First-principles data

Compound	Symmetry	System	Theory	Remark	Surface energy σ [J m-2]
AlBeKAs<sub>2</sub>	I-4m2	(105) surface	r²SCAN+rVV10	may be polar	0.58